{"formula": "amorphous SiO2 surface bearing 4.1 OH groups per nm²", "case": "reaction O-H* + O-Sb(OEt)2* → (O)2Sb(OEt)* + EtOH (later ligand exchange; following O-H* + Sb(OEt)3 → O-Sb(OEt)2* + EtOH; the grafted Sb is bonded to one O of the surface), 1.45 nm² cell", "xc": "ωB97M-V//r²SCAN+rVV10 with a CCSD(T) cluster correction", "remark": "r2SCAN+rVV10 missed its lab check on barriers; one patch of a glass that a learned potential made", "activation energy barrier (Ea) [eV]": 0.84, "activation energy of the reverse reaction starting from the adsorbed products [eV]": 0.14, "overall barrier height, largest energy difference between any state and a later, higher one, counting desorption [eV]": 0.84}